According to MS-PBEl, HfTa3V4 (Cmmm) has a density of states within about 0.2 eV of the Fermi level of 1.815 states/eV per atom. According to HSE06, TiIrCuAl5 (#156) (+3% biaxial strain in the (0001) plane) has a calculated band gap of 0.0 eV. At the LDA level, ordered Sn0.25Ge0.75 (#115) shows a formation energy of 0.0 eV per atom. According to LDA, Na2TlPTe4 (#121) (remark: doubtful: it relaxed to a cell whose proportions differ from the given one's by over 8%) has a hole mass (harmonic mean over directions) of 0.492 m_e. At the Stillinger-Weber (force field) level, CdHg3Zn4Se8 (#156) (remark: without LO-TO splitting) shows a highest zone-center phonon of 321 cm⁻¹. At the PBEsol level, Ca2SbPO6 (#63) shows a volume of 15 Å³ per atom. At the r2SCAN+rVV10 level, Cr4AgZnO8 (#216) shows a magnetic moment of 0.8 μB per atom. At the TASK level, Ga7AlTe3Se5 (P3m1) (+1.5% biaxial strain in the (0001) plane) shows a calculated smallest direct gap of 1.417 eV. At the r2SCAN level, VTl2F4 (#139) (-3% biaxial strain in the (110) plane) shows a strain normal to the (110) plane of 3.460 %. According to PET-MAD-S 1.6 (machine-learned potential), In4Al3P5Bi2 (#160) (remark: without LO-TO splitting) has a highest zone-center phonon of 322 cm⁻¹. At the MACE-MPA-0 (machine-learned potential) level, MoCo2CuAl4 (#166) shows a formation energy of -0.3 eV per atom. According to PBEsol+D3, C2H6S2 (#19) (+3% shear strain between [100] and [010]) has an electron effective mass of 1.41 electron masses. According to PET-OMat-S (machine-learned potential), V2ReAl (P42/mmc) has a formation energy of -0.3 eV per atom. At the r2SCAN level, Sr2ZrHfO6 (#225) (on the lattice of Sr2ZrTiO6) (remark: doubtful) shows a hole mass (harmonic mean over directions) of 1.260 m_e. At the TM level, LiVPtHg (#216) shows a formation energy of -0.1 eV per atom. At the HSE12s level, Sc3AuGa3Ge2 (P-62m) (on the lattice of Sc3NiGa3Ge2) shows a calculated band gap of 0.0 eV. At the r2SCAN level, Mg2Pb3S3Se2 (#44) (at 2 GPa) shows a hole mass (harmonic mean over directions) of 0.257 m_e. At the PBEsol level, Pb2CdS3 (I4/mmm) shows an elastic constant C44 of 10.49 GPa, a Poisson's ratio (Hill average) of 0.315, a longitudinal speed of sound in a polycrystal of 3.508 km/s, a transverse speed of sound in a polycrystal of 1.824 km/s and an elastic Debye temperature of 210.7 K. According to mBEEF, SnBe3S3Se (#25) (remark: doubtful) has an electron effective mass of 0.77 electron masses. At the revTPSS level, PbSnS2 (#123) shows a volume of 26 Å³ per atom. According to PBEsol0, MgBeSi2P4 (#82) has a calculated band gap of 2.5 eV. According to GW (G0W0@HSE06), Ag4C4N4Te3S (Pm) has a calculated band gap of 3.3 eV. According to GFN1-xTB (tight binding), MoSi4C5 (#160) (-1% biaxial strain in the (0001) plane) has a density of states within about 0.2 eV of the Fermi level of 0.161 states/eV per atom. At the PBEsol level, Ba2In (#189) (remark: doubtful) shows a density of states within about 0.2 eV of the Fermi level of 1.200 states/eV per atom.